Compound	Symmetry	Theory	Refractive index in the long-wavelength limit	Electronic dielectric constant	Refractive index at 589 nm	Zero-frequency electronic birefringence Δn(0)	Δn(589 nm)	Abbe's number
C<sub>16</sub>H<sub>12</sub>AgClN<sub>2</sub>O<sub>4</sub>S	P-1, no. 2	r2SCAN+rVV10 shifted to the HSE06 gap	1.83	3.35	1.89	0.239	0.283	20